Relaxed structures from a DFT study of the reaction Ru(Me-amd)2(CO)2* → Ru(Me-amd)2(CO)* + CO* on Al-terminated RuAl(100) precovered with 1.9 CH3CH(CH2)CH3 per nm²

They can include metastable forms and reference structures, such as a clean host or a free molecule. Learned potentials proposed many of the starting structures, and made any amorphous part.

A slab (Al72C12H27Ru54), relaxed in rev-vdW-DF2 with the first 72 atoms held:
165
Lattice="12.6974 0 0 0 12.6974 0 0 0 30" pbc="T T F"
Al 0 0 6
Al 4.233 0 6
Al 8.465 0 6
Al 2.116 2.116 6
Al 6.349 2.116 6
Al 10.581 2.116 6
Al 0 4.233 6
Al 4.233 4.233 6
Al 8.465 4.233 6
Al 2.116 6.349 6
Al 6.349 6.349 6
Al 10.581 6.349 6
Al 0 8.465 6
Al 4.233 8.465 6
Al 8.465 8.465 6
Al 2.116 10.581 6
Al 6.349 10.581 6
Al 10.581 10.581 6
Ru 2.116 0 7.496
Ru 6.349 0 7.496
Ru 10.581 0 7.496
Ru 0 2.116 7.496
Ru 4.233 2.116 7.496
Ru 8.465 2.116 7.496
Ru 2.116 4.233 7.496
Ru 6.349 4.233 7.496
Ru 10.581 4.233 7.496
Ru 0 6.349 7.496
Ru 4.233 6.349 7.496
Ru 8.465 6.349 7.496
Ru 2.116 8.465 7.496
Ru 6.349 8.465 7.496
Ru 10.581 8.465 7.496
Ru 0 10.581 7.496
Ru 4.233 10.581 7.496
Ru 8.465 10.581 7.496
Al 0 0 8.993
Al 4.233 0 8.993
Al 8.465 0 8.993
Al 2.116 2.116 8.993
Al 6.349 2.116 8.993
Al 10.581 2.116 8.993
Al 0 4.233 8.993
Al 4.233 4.233 8.993
Al 8.465 4.233 8.993
Al 2.116 6.349 8.993
Al 6.349 6.349 8.993
Al 10.581 6.349 8.993
Al 0 8.465 8.993
Al 4.233 8.465 8.993
Al 8.465 8.465 8.993
Al 2.116 10.581 8.993
Al 6.349 10.581 8.993
Al 10.581 10.581 8.993
Ru 2.116 0 10.489
Ru 6.349 0 10.489
Ru 10.581 0 10.489
Ru 0 2.116 10.489
Ru 4.233 2.116 10.489
Ru 8.465 2.116 10.489
Ru 2.116 4.233 10.489
Ru 6.349 4.233 10.489
Ru 10.581 4.233 10.489
Ru 0 6.349 10.489
Ru 4.233 6.349 10.489
Ru 8.465 6.349 10.489
Ru 2.116 8.465 10.489
Ru 6.349 8.465 10.489
Ru 10.581 8.465 10.489
Ru 0 10.581 10.489
Ru 4.233 10.581 10.489
Ru 8.465 10.581 10.489
Al 0.003 -0.001 11.957
Al 8.46 0 11.962
Al 2.121 2.118 11.956
Al 6.345 2.113 11.954
Al 10.581 2.111 11.959
Al 4.23 4.232 11.964
Al 8.47 4.232 11.951
Al 12.694 4.233 11.953
Al 2.12 6.348 11.957
Al 6.345 6.351 11.953
Al 10.582 6.355 11.961
Al 0.002 8.464 11.959
Al 4.233 8.471 11.98
Al 8.462 8.465 11.959
Al 2.115 10.581 11.961
Al 6.35 10.582 11.963
Al 10.58 10.58 11.971
Al 4.234 12.691 11.982
Ru 2.145 0.005 13.519
Ru 6.322 0.001 13.527
Ru 0.003 2.12 13.516
Ru 4.231 2.094 13.539
Ru 8.466 2.116 13.521
Ru 2.113 4.233 13.524
Ru 6.352 4.233 13.51
Ru 10.581 4.232 13.544
Ru 0.003 6.347 13.52
Ru 8.466 6.346 13.52
Ru 4.231 6.371 13.54
Ru 2.144 8.459 13.518
Ru 6.319 8.464 13.522
Ru 10.581 8.49 13.547
Ru 4.235 10.581 13.541
Ru 8.494 10.584 13.515
Ru 12.665 10.579 13.516
Ru 10.579 12.673 13.537
Al 2.099 10.581 14.737
Al 0.02 12.693 14.745
Al 2.119 2.112 14.788
Al 6.344 2.113 14.763
Al 10.585 2.087 14.769
Al 0.005 4.233 14.778
Al 4.233 4.232 14.759
Al 8.46 4.23 14.774
Al 2.12 6.353 14.79
Al 6.343 6.353 14.762
Al 10.585 6.374 14.77
Al 0.025 8.472 14.757
Al 8.44 8.475 14.753
Al 6.368 10.581 14.754
Al 8.442 12.69 14.777
Al 4.223 8.492 15.062
Al 10.573 10.586 15.068
Al 4.226 12.671 15.064
H 8.936 12.244 16.829
H 2.564 1.594 16.873
H 2.565 6.871 16.864
C 4.199 0.161 17.091
C 4.195 8.31 17.089
C 10.523 10.762 17.094
H 5.154 0.657 17.35
H 5.156 7.83 17.355
H 1.582 9.119 17.398
H 7.885 10.049 17.445
H 11.501 11.19 17.384
H 1.59 12.03 17.369
H 4.226 9.316 17.549
H 10.493 9.753 17.545
H 4.247 11.855 17.556
C 3.026 0.946 17.686
C 3.031 7.51 17.682
C 9.387 11.617 17.666
C 1.904 0.028 18.167
C 1.906 8.414 18.183
C 8.232 10.774 18.202
H 10.639 0.6 18.262
H 4.199 2.643 18.39
H 4.22 5.811 18.351
H 1.017 0.596 18.491
H 1.025 7.836 18.506
H 7.371 11.395 18.497
C 9.86 12.647 18.693
C 3.444 1.938 18.773
C 3.463 6.504 18.751
H 9.032 0.588 19.043
H 2.256 9.015 19.038
H 2.251 12.115 19.017
H 2.586 2.524 19.144
H 2.612 5.907 19.118
H 8.561 10.198 19.083
H 3.89 1.401 19.626
H 3.911 7.031 19.609
H 10.297 12.138 19.567
